Simulation summary

Pr4Zn3Si5 in P-6m2, #187
functional: DFT-r2SCAN
B_0: 89 GPa

Mn2TiO6 in P-31m, #162
functional: r²SCAN+U
B_0: 243 GPa